Computed values

formula	case	theory	remark	result
amorphous In-Ga mixed oxide with a molar In-to-Ga ratio of 3:1	In atom (neighbours O at 2.07, 2.09, 2.11 and 2.12 Å; nearest metal In at 3.11 Å; 2.48 Å from the defect) at an O vacancy (charge +2; the missing O was bonded to 3 In; nearest metals In at 2.5 Å, In at 2.6 Å, In at 2.9 Å, Ga at 3.1 Å and In at 3.2 Å)	r2SCAN ΔSCF	not checked against measurements; a learned potential made the glass; includes a lasting rearrangement of the glass; without the cell's charged background, about 0.2 eV higher per unit of positive charge	In 3d core-level binding energy shift relative to the In average in the defect-free film 0.73 eV
amorphous InGaZnO4	In atom (with a share of the trapped electrons; neighbours O at 2.18, 2.48 and 2.50 Å; nearest metal Zn at 3.24 Å; 2.26 Å from the defect) at an O vacancy holding two H (charge 0; as one H on metal and a hydroxyl; the missing O was bonded to 3 In; nearest metals In at 2.0 Å, In at 2.2 Å, In at 2.3 Å, Zn at 3.0 Å and In at 3.2 Å)	HSE06 ΔSCF on r2SCAN geometries	not checked against measurements; a learned potential made the glass; includes a lasting rearrangement of the glass	In 3d core-level binding energy shift relative to the In average in the defect-free film -0.55 eV
amorphous HfO$_{2}$/amorphous In$_{3}$GaZn$_{2}$O$_{8}$ heterostructure	In atom (bonded to 5 O at 2.05 to 2.25 Å; 2.4 Å from the defect's centre; 4.4 Å into the amorphous In3GaZn2O8 from the interface) at interstitial H (charge +1; 6.2 Å into the amorphous In3GaZn2O8 from the interface) in a stack	HSE06 ΔSCF	atoms' shifts narrowly missed their lab check; one small model of the interface	ΔE$_{B}$(In 3d) referenced to the average line position inside the a-In$_{3}$GaZn$_{2}$O$_{8}$ layer without the defect 0.49 eV
amorphous In-Ga-Zn oxide (In:Ga:Zn = 1:2:1)	In atom (with a share of the trapped electrons; neighbours O at 2.13, 2.19, 2.23, 2.30 and 2.47 Å; nearest metal Zn at 2.66 Å; 2.08 Å from the defect) at an O vacancy (charge 0; the missing O was bonded to 2 In, 1 Ga and 1 Zn; nearest metals Zn at 1.7 Å, In at 2.1 Å, In at 2.1 Å, Ga at 2.5 Å and In at 3.3 Å)	r2SCAN ΔSCF	not checked against measurements; a learned potential made the glass	In 3d core-level binding energy shift relative to the In average in the defect-free film -0.75 eV
amorphous multicomponent oxide with In, Ga and Zn cations in a mole ratio of 1:1:4	In atom (with a share of the trapped electrons; neighbours O at 2.16, 2.20, 2.29, 2.40 and 2.55 Å; nearest metal Zn at 2.65 Å; 5.23 Å from the defect) at interstitial H (charge -1; as a hydroxyl; nearest metals Ga at 2.4 Å, Ga at 2.6 Å, Ga at 2.6 Å, Zn at 2.7 Å and Zn at 2.8 Å)	r2SCAN ΔSCF	not checked against measurements; a learned potential made the glass; it may ionize in a larger cell; metals trap two of the electrons, and in HSE06 such forms are almost never as stable as charge +1; includes a lasting rearrangement of the glass; without the cell's charged background, about 0.2 eV higher per unit of positive charge	In 3d core-level binding energy shift relative to the In average in the defect-free film -0.74 eV
amorphous In-Zn mixed oxide with a molar In-to-Zn ratio of 5:1	metal with a share of the trapped electrons at an O vacancy holding one H (charge -1; with two electrons trapped on metals)	r2SCAN ΔSCF	not checked against measurements; a learned potential made the glass; without the cell's charged background, about 0.2 eV higher per unit of positive charge; most sites may ionize in a larger cell; some sites aren't minima in HSE06; most sites are probably less stable than at charge +1	mean In 3d core-level binding-energy shift over 21 In sites (relative to the In mean in the defect-free film) -0.30 eV; ΔE$_{B}$(In 3d) relative to the In average in the defect-free film (minimum of 21 In sites) -0.69 eV; In 3d chemical shift with respect to the average In 3d binding energy in the defect-free film, highest of 21 sites where that atom is indium 0.15 eV; mean In 3d core-level binding-energy shift over the 5 sites bonded to 3 O (relative to the In mean in the defect-free film) -0.22 eV; mean In 3d core-level binding-energy shift over the 12 sites bonded to 4 O (relative to the In mean in the defect-free film) -0.33 eV
amorphous In-Zn mixed oxide with a molar In-to-Zn ratio of 2:1	In atom (with a share of the trapped electrons; neighbours O at 2.11, 2.17 and 2.18 Å; nearest metal In at 2.99 Å; 1.66 Å from the defect) at an O vacancy (charge 0; the missing O was bonded to 4 In; nearest metals In at 1.7 Å, In at 2.4 Å, In at 2.5 Å, In at 2.8 Å and Zn at 3.7 Å)	LAK ΔSCF on r2SCAN geometries	not checked against measurements; a learned potential made the glass; includes a lasting rearrangement of the glass	In 3d core-level binding energy shift relative to the In average in the defect-free film -0.24 eV
amorphous In2O3	In atom (neighbours O at 2.04, 2.07, 2.19, 2.19 and 2.30 Å; nearest metal In at 3.01 Å; 3.29 Å from the defect) at an O vacancy (charge +2; the missing O was bonded to 3 In; nearest metals In at 2.3 Å, In at 2.4 Å, In at 3.3 Å, In at 3.4 Å and In at 4.0 Å)	LAK ΔSCF on r2SCAN geometries	not checked against measurements; a learned potential made the glass; includes a lasting rearrangement of the glass; without the cell's charged background, about 0.2 eV higher per unit of positive charge	In 3d core-level binding energy shift relative to the In average in the defect-free film 0.28 eV
amorphous In-Ga-Zn oxide (In:Ga:Zn = 3:2:1)	In atom (with a share of the trapped electrons; neighbours O at 2.16, 2.17, 2.21, 2.22 and 2.28 Å; nearest metal In at 2.92 Å; 4.47 Å from the defect) at interstitial H (charge -1; as a hydroxyl; nearest metals Ga at 2.3 Å, Ga at 2.5 Å, In at 2.6 Å, In at 3.1 Å and In at 3.2 Å)	r2SCAN ΔSCF	not checked against measurements; a learned potential made the glass; metals trap two of the electrons, and in HSE06 such forms are almost never as stable as charge +1; includes a lasting rearrangement of the glass; without the cell's charged background, about 0.2 eV higher per unit of positive charge	In 3d core-level binding energy shift relative to the In average in the defect-free film -0.35 eV
amorphous In-Zn mixed oxide with a molar In-to-Zn ratio of 1:1	In atom (with a share of the trapped electrons; neighbours O at 2.10, 2.13 and 2.24 Å; nearest metal In at 3.11 Å; 2.22 Å from the defect) at interstitial H (charge -1; as a hydroxyl; nearest metals In at 2.2 Å, Zn at 2.3 Å, Zn at 2.3 Å, Zn at 2.5 Å and Zn at 2.8 Å)	HSE06 ΔSCF on r2SCAN geometries	not checked against measurements; a learned potential made the glass; it may ionize in a larger cell; metals trap two of the electrons, and in HSE06 such forms are almost never as stable as charge +1; without the cell's charged background, about 0.2 eV higher per unit of positive charge	In 3d core-level binding energy shift relative to the In average in the defect-free film -0.71 eV